Computed values

r²SCAN+SOC predicts that valence-band holes in Cd₄TeSe₃ (R3m, #160) (remark: The undoped crystal's own electrons and holes change the coefficient by 10 μV/K or more up to 10¹⁹ per cm³ at 600 K and up to 10¹⁹ at 900 K, and the second set's often at heavier doping and lower temperature too. Those values, of which some even have their sign reversed, hang on the gap, and on giving electrons and holes the same relaxation time. r2SCAN usually makes a gap too narrow. HSE06 gives these bands a gap of 0.63 eV) has a thermoelectric power at 600 K and a carrier density of 1e+18 cm⁻³ of 45 μV/K, a thermoelectric power at 600 K and a carrier density of 1e+19 cm⁻³ of 263 μV/K and a thermoelectric power at 600 K and a carrier density of 1e+20 cm⁻³ of 96 μV/K.
r²SCAN+SOC gives valence-band holes in Ag₂CaGeSe₄ (I222, #23) (remark: The undoped crystal's own electrons and holes change the coefficient by 10 μV/K or more up to 10¹⁸ per cm³ at 300 K, up to 10¹⁹ at 600 K and up to 10¹⁹ at 900 K, and the second set's often at heavier doping and lower temperature too. Those values hang on the gap, and on giving electrons and holes the same relaxation time. r2SCAN usually makes a gap too narrow. HSE06 gives these bands a gap of 0.63 eV) a thermoelectric power at 600 K and a carrier density of 1e+18 cm⁻³ of 37 μV/K, a thermoelectric power at 600 K and a carrier density of 1e+19 cm⁻³ of 210 μV/K and a thermoelectric power at 600 K and a carrier density of 1e+20 cm⁻³ of 110 μV/K.
HSE06+SOC predicts that mobile electrons in SnGa₂O₄ (Ama2, #40) has a thermoelectric power at 600 K and a carrier density of 1e+18 cm⁻³ of -685 μV/K, a thermoelectric power at 600 K and a carrier density of 1e+19 cm⁻³ of -488 μV/K, a thermoelectric power at 600 K and a carrier density of 1e+20 cm⁻³ of -296 μV/K and a thermoelectric power at 600 K and a carrier density of 1e+21 cm⁻³ of -125 μV/K.
HSE06+SOC predicts that valence-band holes in Cd₃O₂Cl₂ (P2₁/c, #14) has a thermoelectric power at 600 K and a carrier density of 1e+18 cm⁻³ of 730 μV/K, a thermoelectric power at 600 K and a carrier density of 1e+19 cm⁻³ of 532 μV/K, a thermoelectric power at 600 K and a carrier density of 1e+20 cm⁻³ of 336 μV/K and a thermoelectric power at 600 K and a carrier density of 1e+21 cm⁻³ of 159 μV/K.
HSE06+SOC predicts that valence-band holes in C₈H₈O₄Zn (P-1, #2) (remark: The holes are so heavy that they may hop rather than move in bands, which the calculation assumes) has a thermoelectric power at 600 K and a carrier density of 1e+18 cm⁻³ of 748 μV/K, a thermoelectric power at 600 K and a carrier density of 1e+19 cm⁻³ of 549 μV/K, a thermoelectric power at 600 K and a carrier density of 1e+20 cm⁻³ of 350 μV/K and a thermoelectric power at 600 K and a carrier density of 1e+21 cm⁻³ of 142 μV/K.
HSE06+SOC predicts that mobile electrons in InPt₅As (P4/mmm, #123) has a thermoelectric power at 600 K and a carrier density of 1e+18 cm⁻³ of -4 μV/K, a thermoelectric power at 600 K and a carrier density of 1e+19 cm⁻³ of -4 μV/K, a thermoelectric power at 600 K and a carrier density of 1e+20 cm⁻³ of -4 μV/K and a thermoelectric power at 600 K and a carrier density of 1e+21 cm⁻³ of -11 μV/K.
HSE06 hybrid DFT gives electrons in LiHoGe (P-62m) a thermoelectric power at 600 K and a carrier density of 1e+18 cm⁻³ of -32 μV/K, a thermoelectric power at 600 K and a carrier density of 1e+19 cm⁻³ of -36 μV/K, a thermoelectric power at 600 K and a carrier density of 1e+20 cm⁻³ of -56 μV/K and a thermoelectric power at 600 K and a carrier density of 1e+21 cm⁻³ of -23 μV/K.
r²SCAN+SOC gives holes in CuGaSe2 (P3m1) (remark: The undoped crystal's own electrons and holes change the coefficient by 10 μV/K or more up to 10²⁰ per cm³ at 300 K, up to 10²¹ at 600 K and up to 10²¹ at 900 K, and the second set's often at heavier doping and lower temperature too. Those values, of which some even have their sign reversed, hang on the overlap, and on giving electrons and holes the same relaxation time. r2SCAN can close a real gap. HSE06 gives these bands no gap) a thermoelectric power at 600 K and a carrier density of 1e+18 cm⁻³ of -22 μV/K, a thermoelectric power at 600 K and a carrier density of 1e+19 cm⁻³ of -21 μV/K, a thermoelectric power at 600 K and a carrier density of 1e+20 cm⁻³ of -11 μV/K and a thermoelectric power at 600 K and a carrier density of 1e+21 cm⁻³ of 61 μV/K.
r²SCAN+SOC gives holes in Cu2Al2Te3S (C2) a thermoelectric power at 600 K and a carrier density of 1e+18 cm⁻³ of 561 μV/K, a thermoelectric power at 600 K and a carrier density of 1e+19 cm⁻³ of 367 μV/K, a thermoelectric power at 600 K and a carrier density of 1e+20 cm⁻³ of 202 μV/K and a thermoelectric power at 600 K and a carrier density of 1e+21 cm⁻³ of 112 μV/K.
r²SCAN+SOC predicts that mobile electrons in SnGaSr (P6₃/mmc, #194) (remark: The undoped crystal's own electrons and holes change the coefficient by 10 μV/K or more up to 10²¹ per cm³ at 300 K, up to 10²¹ at 600 K and up to 10²¹ at 900 K, and the second set's often at heavier doping and lower temperature too. Those values hang on the overlap, and on giving electrons and holes the same relaxation time. r2SCAN can close a real gap. HSE06 gives these bands no gap) has a thermoelectric power at 600 K and a carrier density of 1e+18 cm⁻³ of -24 μV/K, a thermoelectric power at 600 K and a carrier density of 1e+19 cm⁻³ of -24 μV/K, a thermoelectric power at 600 K and a carrier density of 1e+20 cm⁻³ of -25 μV/K and a thermoelectric power at 600 K and a carrier density of 1e+21 cm⁻³ of -33 μV/K.
HSE06+SOC predicts that mobile electrons in ZrPbO₄ (I4₁md, #109) has a thermoelectric power at 600 K and a carrier density of 1e+18 cm⁻³ of -431 μV/K, a thermoelectric power at 600 K and a carrier density of 1e+19 cm⁻³ of -238 μV/K and a thermoelectric power at 600 K and a carrier density of 1e+20 cm⁻³ of -85 μV/K.
HSE06+SOC predicts that valence-band holes in cubic perovskite cesium strontium chloride has a thermoelectric power at 600 K and a carrier density of 1e+18 cm⁻³ of 811 μV/K, a thermoelectric power at 600 K and a carrier density of 1e+19 cm⁻³ of 612 μV/K, a thermoelectric power at 600 K and a carrier density of 1e+20 cm⁻³ of 414 μV/K and a thermoelectric power at 600 K and a carrier density of 1e+21 cm⁻³ of 217 μV/K.
r²SCAN+SOC gives valence-band holes in VBiSrO₅ (P-1, #2) a thermoelectric power at 600 K and a carrier density of 1e+18 cm⁻³ of 722 μV/K, a thermoelectric power at 600 K and a carrier density of 1e+19 cm⁻³ of 524 μV/K, a thermoelectric power at 600 K and a carrier density of 1e+20 cm⁻³ of 327 μV/K and a thermoelectric power at 600 K and a carrier density of 1e+21 cm⁻³ of 136 μV/K.
HSE06+SOC predicts that mobile electrons in AuAsS (Pca2₁, #29) has a thermoelectric power at 600 K and a carrier density of 1e+18 cm⁻³ of -538 μV/K, a thermoelectric power at 600 K and a carrier density of 1e+19 cm⁻³ of -343 μV/K, a thermoelectric power at 600 K and a carrier density of 1e+20 cm⁻³ of -171 μV/K and a thermoelectric power at 600 K and a carrier density of 1e+21 cm⁻³ of -67 μV/K.
r²SCAN+SOC gives valence-band holes in lutetium calcium oxyborate (Cm, #8) (remark: The holes are so heavy that they may hop rather than move in bands, which the calculation assumes) a thermoelectric power at 600 K and a carrier density of 1e+18 cm⁻³ of 812 μV/K, a thermoelectric power at 600 K and a carrier density of 1e+19 cm⁻³ of 614 μV/K, a thermoelectric power at 600 K and a carrier density of 1e+20 cm⁻³ of 415 μV/K and a thermoelectric power at 600 K and a carrier density of 1e+21 cm⁻³ of 217 μV/K.
r²SCAN+SOC predicts that mobile electrons in perovskite rubidium calcium hydride has a thermoelectric power at 600 K and a carrier density of 1e+18 cm⁻³ of -596 μV/K, a thermoelectric power at 600 K and a carrier density of 1e+19 cm⁻³ of -398 μV/K, a thermoelectric power at 600 K and a carrier density of 1e+20 cm⁻³ of -208 μV/K and a thermoelectric power at 600 K and a carrier density of 1e+21 cm⁻³ of -67 μV/K.
HSE06+SOC gives valence-band holes in V₄Nb₃TaO₂₀ (Pm, #6) a thermoelectric power at 600 K and a carrier density of 1e+18 cm⁻³ of 746 μV/K, a thermoelectric power at 600 K and a carrier density of 1e+19 cm⁻³ of 548 μV/K, a thermoelectric power at 600 K and a carrier density of 1e+20 cm⁻³ of 350 μV/K and a thermoelectric power at 600 K and a carrier density of 1e+21 cm⁻³ of 156 μV/K.
r²SCAN+SOC gives valence-band holes in Bi₂ErO₄Cl (P4/mmm, #123) a thermoelectric power at 600 K and a carrier density of 1e+18 cm⁻³ of 693 μV/K, a thermoelectric power at 600 K and a carrier density of 1e+19 cm⁻³ of 496 μV/K, a thermoelectric power at 600 K and a carrier density of 1e+20 cm⁻³ of 303 μV/K and a thermoelectric power at 600 K and a carrier density of 1e+21 cm⁻³ of 144 μV/K.
r²SCAN+SOC predicts that mobile electrons in germanium difluoride (Pnma, #62) has a thermoelectric power at 600 K and a carrier density of 1e+18 cm⁻³ of -648 μV/K, a thermoelectric power at 600 K and a carrier density of 1e+19 cm⁻³ of -450 μV/K, a thermoelectric power at 600 K and a carrier density of 1e+20 cm⁻³ of -256 μV/K and a thermoelectric power at 600 K and a carrier density of 1e+21 cm⁻³ of -92 μV/K.
HSE06+SOC gives valence-band holes in chalcopyrite CaGeN₂ a thermoelectric power at 600 K and a carrier density of 1e+18 cm⁻³ of 596 μV/K, a thermoelectric power at 600 K and a carrier density of 1e+19 cm⁻³ of 398 μV/K, a thermoelectric power at 600 K and a carrier density of 1e+20 cm⁻³ of 212 μV/K and a thermoelectric power at 600 K and a carrier density of 1e+21 cm⁻³ of 97 μV/K.
r²SCAN+SOC predicts that mobile electrons in Sn₃TeS₈ (R-3m, #166) (remark: The undoped crystal's own electrons and holes change the coefficient by 10 μV/K or more up to 10¹⁸ per cm³ at 600 K and up to 10¹⁹ at 900 K, and the second set's often at heavier doping and lower temperature too. Those values hang on the gap, and on giving electrons and holes the same relaxation time. r2SCAN usually makes a gap too narrow. HSE06 gives these bands a gap of 0.96 eV) has a thermoelectric power at 600 K and a carrier density of 1e+18 cm⁻³ of -385 μV/K, a thermoelectric power at 600 K and a carrier density of 1e+19 cm⁻³ of -342 μV/K, a thermoelectric power at 600 K and a carrier density of 1e+20 cm⁻³ of -161 μV/K and a thermoelectric power at 600 K and a carrier density of 1e+21 cm⁻³ of -48 μV/K.
r²SCAN+SOC gives valence-band holes in silver metasilicate (P2₁2₁2₁, #19) (remark: The undoped crystal's own electrons and holes change the coefficient by 10 μV/K or more up to 10¹⁹ per cm³ at 900 K, and the second set's often at heavier doping and lower temperature too. Those values, of which some even have their sign reversed, hang on the gap, and on giving electrons and holes the same relaxation time. r2SCAN usually makes a gap too narrow. HSE06 gives these bands a gap of 2.00 eV) a thermoelectric power at 600 K and a carrier density of 1e+18 cm⁻³ of 724 μV/K, a thermoelectric power at 600 K and a carrier density of 1e+19 cm⁻³ of 528 μV/K, a thermoelectric power at 600 K and a carrier density of 1e+20 cm⁻³ of 331 μV/K and a thermoelectric power at 600 K and a carrier density of 1e+21 cm⁻³ of 148 μV/K.
HSE06+SOC gives holes in Cu4SnP10 (R3m) a thermoelectric power at 600 K and a carrier density of 1e+18 cm⁻³ of 670 μV/K, a thermoelectric power at 600 K and a carrier density of 1e+19 cm⁻³ of 475 μV/K, a thermoelectric power at 600 K and a carrier density of 1e+20 cm⁻³ of 300 μV/K and a thermoelectric power at 600 K and a carrier density of 1e+21 cm⁻³ of 144 μV/K.
HSE06+SOC predicts that valence-band holes in hexagonal sodium bismuthide (P6₃/mmc, #194) has a thermoelectric power at 600 K and a carrier density of 1e+18 cm⁻³ of -37 μV/K, a thermoelectric power at 600 K and a carrier density of 1e+19 cm⁻³ of 45 μV/K, a thermoelectric power at 600 K and a carrier density of 1e+20 cm⁻³ of 153 μV/K and a thermoelectric power at 600 K and a carrier density of 1e+21 cm⁻³ of 72 μV/K.